Simulation summary

Within DFT-PBEsol, Mg₃PAs in No. 25 (+3% biaxial (010) strain at constant perpendicular cell length) (remark: without LO-TO splitting) is found to have a highest-frequency Γ mode without LO–TO splitting of 343 cm⁻¹.